First-principles data

We ran r2SCAN+rVV10 on a (101) slab of tetragonal Ag4Mg2PbS8Sn (space group P-4) and found that its surface energy γ is 0.5 J m⁻².